According to WC, an ultrathin sheet of VSn2S6 (biaxial strain ε∥ = +2%) (remark: doubtful) has a DOS within ~0.2 eV of EF of 0.426 states/eV per atom.